Calculated properties

Within r2SCAN, In at the Σ7 (321)[-111] symmetric tilt grain boundary in fcc Cu (most stable site, one solute atom per 0.96 nm²) is found to have a shortest In-Cu distance from the solute of 2.60 Å, a Bader charge of the In solute of 0.49 e and a Voronoi volume of the In solute of 14.6 Å³.